a-InGaZnO₄ obtained at a quenching rate of 270 K ps⁻¹, O atom (bonded to 1 Ga and 3 Zn at 1.83 to 2.24 Å), defect-free, quenched sample 3 by r2SCAN with semicore states (remark: such values missed their lab check; a learned potential made the glass) => quadrupole coupling C_Q of ¹⁷O -3.10 MHz